{"compound": "HgPu2F7", "space_group": "P-1", "method": "r2SCAN+U", "g(EF) [per eV per atom]": 0.76}
{"compound": "RbBe2AlF8", "space_group": "R-3m", "method": "DFT-r2SCAN", "m*_DOS (electrons) [m₀]": 0.62, "effective density of states at the conduction band edge at 300 K [cm^-3]": 1.2e+19, "energy separation to the next conduction band [eV]": 2.34, "hole effective mass [m₀]": 8.6, "hole density-of-states effective mass [m₀]": 12, "effective density of states for holes at T = 300 K [cm^-3]": 1e+21}
{"compound": "BiGaMg14", "space_group": "#38", "method": "DFT-r2SCAN", "mean Mg Bader volume [Å³]": 16.8, "mean Ga Bader volume [Å³]": 37.5, "mean Bi Bader volume [Å³]": 47.7}
{"compound": "scandium(III) phosphate (ScPO4)", "space_group": "#181", "method": "r2SCAN with spin–orbit coupling", "energy separation of the spin-split valence bands [meV]": 0.00, "conduction-band spin splitting [meV]": 0.00}
{"compound": "C14H10N2O4PtS4", "space_group": "#2", "method": "DFT-HSE06", "calculated smallest direct gap [eV]": 1.70, "calculated fundamental gap including spin–orbit effects [eV]": 1.60, "calculated spin-orbit-corrected direct band-gap energy [eV]": 1.60}
{"compound": "Fr2RhO3", "space_group": "Cmcm", "method": "r2SCAN+rVV10", "Rh–O nearest-neighbor distance [Å]": 1.76, "Fr–O nearest-neighbor distance [Å]": 3.01}
{"compound": "C22H16N2O8", "space_group": "#2", "method": "r2SCAN+rVV10 shifted to the HSE06 gap", "static refractive index n(0)": 1.87, "electronic contribution to the dielectric constant": 3.50, "589 nm refractive index": 1.98, "static electronic birefringence": 0.637, "birefringence at a wavelength of 589 nm": 0.808, "νd": 9.1}
{"compound": "Rh3Sc2O8", "space_group": "#12", "method": "DFT-r2SCAN", "Sc-site Vzz [×10²¹ V/m²]": -3.69, "(Vxx − Vyy)/Vzz at the Sc site": 0.31, "Sc quadrupolar coupling magnitude [MHz]": 19.6, "Sc NQR frequency ν_NQR (highest line) [MHz]": 4.16}
{"compound": "MnIn2Cr2S6", "space_group": "C2/m", "method": "DFT-r2SCAN", "Cr 3d-band center vs. EF (occupied states) [eV]": -2.96, "S 3p electron count per atom (filled states)": 4.8, "S 3p-band center vs. EF (occupied states) [eV]": -4.19}
{"compound": "ZnZrPN", "space_group": "#166", "method": "r2SCAN with spin–orbit coupling", "energy separation of the spin-split valence bands [meV]": 0.00, "spin-splitting parameter α of the valence band [eV Å]": 0.00, "conduction-band spin splitting [meV]": 0.00, "spin-splitting parameter α of the conduction band [eV Å]": 0.00}
{"compound": "Co2Y5Te2", "space_group": "#63", "method": "r2SCAN+rVV10", "absolute local spin moment on Co including SOC [μ_B]": 1.40, "total spin moment M_spin with spin–orbit coupling (SOC) [μB per formula unit]": 0.11}
{"compound": "ordered K0.5Li0.5SnCl3", "space_group": "#1", "method": "r2SCAN+rVV10", "conduction-band effective mass at 13° from [110] [m₀]": 0.61, "conduction-band effective mass at 12° from [1−10] [m₀]": 0.70, "electron effective mass along a direction 5° from the reciprocal axis c* [m₀]": 3.6}
{"compound": "AlCo2Nb2", "space_group": "#127", "method": "DFT-r2SCAN", "g(EF) [per eV per atom]": 0.48}
{"compound": "C2H8AgClN2O4", "space_group": "P21/c", "method": "r2SCAN+rVV10", "slope of Eg versus pressure [meV/GPa]": -18.0, "calculated ∂Eg/∂(ln V) [eV]": 0.40, "calculated direct-gap volume deformation potential aV [eV]": 0.05, "bulk modulus [GPa]": 22.1}
{"compound": "Ba2IF3", "space_group": "#164", "method": "DFT-r2SCAN", "me* in the ab plane [m₀]": 0.45, "conduction-band effective mass along c [m₀]": 0.80}
{"compound": "ZnPt8La3", "space_group": "#160", "method": "DFT-r2SCAN", "electronic density of states N(EF) with SO coupling [per eV per atom]": 0.43, "cohesive energy Ec including the spin-orbit interaction [eV per atom]": 5.51}
{"compound": "Ag3TeSe2", "space_group": "#11", "method": "r2SCAN+rVV10", "remark": "metallic, and in good metals electrons carry most of the heat", "K/G": 3.96, "vl [km/s]": 2.85, "shear wave velocity [km/s]": 1.24, "Debye sound velocity vD [km/s]": 1.40, "Debye characteristic temperature [K]": 144, "minimum phonon thermal conductivity [W/mK]": 0.35}
{"compound": "Hf2N2Se", "space_group": "#164", "method": "DFT-r2SCAN", "Hf 5d electron count per atom (filled states)": 2.0, "occupied Hf 5d band center relative to the valence band maximum [eV]": -3.91, "N 2p electron count per atom (filled states)": 4.1, "occupied N 2p band center relative to the valence band maximum [eV]": -3.54, "Se 4p electron count per atom (filled states)": 4.7, "occupied Se 4p band center relative to the valence band maximum [eV]": -2.81}
{"compound": "Sc3Rh2Zn", "space_group": "P4/mmm", "method": "DFT-r2SCAN", "imaginary part of the interband dielectric function at 0.5 eV": 55, "imaginary part of the interband dielectric function at 0.75 eV": 23, "imaginary part of the interband dielectric function at 1 eV": 30, "imaginary part of the interband dielectric function at 1.25 eV": 27, "imaginary part of the interband dielectric function at 1.5 eV": 18, "imaginary part of the interband dielectric function at 2 eV": 12}
{"compound": "BaVP2O8", "space_group": "#2", "method": "r2SCAN+U", "width of the fully spin-polarized energy window below the VBM [eV]": 1.07, "absolute difference between majority- and minority-spin CBM energies [eV]": 0.80}
{"compound": "Rh2FeMg", "space_group": "#123", "method": "DFT-r2SCAN", "elastic tensor component C11 [GPa]": 267, "elastic tensor component C12 [GPa]": 126, "elastic tensor component C13 [GPa]": 114, "elastic tensor component C33 [GPa]": 224, "elastic tensor component C44 [GPa]": 97.9, "elastic tensor component C66 [GPa]": 98.0}
{"compound": "CrTa2F12", "space_group": "P-1", "method": "r2SCAN+U+rVV10 shifted to the HSE06 gap", "principal refractive index at 589 nm (axis inclined 9° to c)": 1.56, "refractive index at 589 nm in a direction 24° from the b axis": 1.57, "refractive index at 589 nm in a direction 42° from the a axis": 1.58}
{"compound": "Sc6CS3", "space_group": "#14", "method": "DFT-r2SCAN", "mean Sc Bader volume [Å³]": 13.5, "mean C Bader volume [Å³]": 20.7, "mean S Bader volume [Å³]": 25.2}
{"compound": "MgZrIr2", "space_group": "P4/mmm", "method": "DFT-r2SCAN", "mean atoms-in-molecules (AIM) charge on Mg [e]": 1.62, "mean atoms-in-molecules (AIM) charge on Zr [e]": 1.76, "mean atoms-in-molecules (AIM) charge on Ir [e]": -1.69}